Simulation summary

* atomic O on CH₂CHCHCH₂-precovered Ru(0001) (2.0 CH₂CHCHCH₂/nm²), surface cell area 1.02 nm²: rev-vdW-DF2 net Bader charge on the adsorbate -0.89 e, work function change on adsorption 0.09 eV, highest harmonic wavenumber of the adsorbate 452 cm-1
* cyclo[C(CHC)CHCHCHCH] adsorbed on Mo(110): rev-vdW-DF2 net Bader charge on the adsorbate -1.87 e, work function change on adsorption (one adsorbate per 1.12 nm²) -0.59 eV, highest harmonic wavenumber of the adsorbate 3081 cm-1